CH3C(O)NCH2 adsorbed on the Cu(111) surface by optB88-vdW//rev-vdW-DF2 (remark: the same calculation in rev-vdW-DF2 missed its lab check on binding energies) → harmonic free energy of adsorption at 10 Pa and 200 °C 0.11 eV, harmonic free energy of adsorption at 10 Pa and 300 °C 0.40 eV, harmonic free energy of adsorption at 10 Pa and 400 °C 0.69 eV
HCN adsorbed on Co/Si-terminated CoSi(100) by RPBE//rev-vdW-DF2 (remark: the same calculation in rev-vdW-DF2 missed its lab check on binding energies) → harmonic free energy of adsorption at 10 Pa and 200 °C 0.54 eV, harmonic free energy of adsorption at 10 Pa and 300 °C 0.79 eV, harmonic free energy of adsorption at 10 Pa and 400 °C 1.03 eV
SiClF3 adsorbed on Ni/Si-terminated NiSi(111) by r²SCAN+rVV10//rev-vdW-DF2 (remark: the same calculation in rev-vdW-DF2 missed its lab check on binding energies) → harmonic free energy of adsorption at 10 Pa and 200 °C 0.84 eV, harmonic free energy of adsorption at 10 Pa and 300 °C 1.07 eV, harmonic free energy of adsorption at 10 Pa and 400 °C 1.29 eV
SiF3N(CH3)2/C49-TiSi2(021) (Si-terminated, a < c < b) by r²SCAN+rVV10//rev-vdW-DF2 (remark: the same calculation in rev-vdW-DF2 missed its lab check on binding energies) → harmonic free energy of adsorption at 10 Pa and 200 °C 0.75 eV, harmonic free energy of adsorption at 10 Pa and 300 °C 1.01 eV, harmonic free energy of adsorption at 10 Pa and 400 °C 1.26 eV